At the r2SCAN level, Ca4Cd3ZnHf8O24 [Pm] shows a shear modulus G of 88 GPa and a Young's modulus of elasticity of 225 GPa.